First-principles data

Mg$_3$VO$_4$ (Pm-3m, no. 221), neutral vanadium vacancy, 32-atom host supercell | hybrid DFT (HSE06) | computed energy of the lowest unoccupied state relative to the highest occupied state: 1.546 eV | M$_{tot}$ per cell: 1 μ_B | maximum spin magnetic moment on a single atom: 2.615 μ_B